Simulation summary

| formula | symmetry | case | functional | average isomer shift relative to CaSnO$_{3}$ or SnO$_{2}$ [mm/s] |
|---|---|---|---|---|
| Sr$_{2}$Ir$_{3}$ZnSn$_{4}$ | P$\bar{4}$m2, #115 | 119Sn Mössbauer spectrum | r2SCAN meta-GGA | 1.65 |
| Ta$_{2}$Ru$_{3}$Sn$_{2}$ | R3m, #160 | 119Sn Mössbauer spectrum | r2SCAN meta-GGA | 1.30 |
| BaIn$_{2}$Sn$_{3}$ | C2/m, #12 | 119Sn Mössbauer spectrum | r2SCAN meta-GGA | 2.48 |
| LaRh$_{2}$Sn$_{4}$ | Pnma, #62 | 119Sn Mössbauer spectrum | r2SCAN meta-GGA | 1.90 |